Calculated properties

BEEF-vdW on rev-vdW-DF2 geometries gives an ordered monolayer of the alkyne C12H5F17 (R-C≡CH → RCC* + ½ H2, R = 1H,1H,2H,2H-perfluorodecyl) on adsorbate-free Co(0001) surface (3.17 molecules/nm², 1 per cell) (remark: not checked against measurements; uncertain by about 0.2 μB) a spin moment change Δms of the FM slab on coating of -1.3 μB per molecule.